Computed values

bare Cu(111), inhibitor layer of HCOOH (bound by HCOOH → CHO2* + ½ H2), 1.48 nm² cell by optB88-vdW//r²SCAN+rVV10 (remark: r2SCAN+rVV10 missed its lab check on layers' densities and losses) → reaction energy per added molecule (from 0 to 0.7 per nm²) -0.62 eV, reaction energy per added molecule (from 0.7 to 1.3 per nm²) -0.67 eV, reaction energy per added molecule (from 1.3 to 2 per nm²) -0.72 eV, reaction energy per added molecule (from 2 to 2.7 per nm²) -0.66 eV, reaction energy per added molecule (from 2.7 to 4 per nm²) -0.66 eV, reaction energy per added molecule (from 4 to 4.7 per nm²) -0.68 eV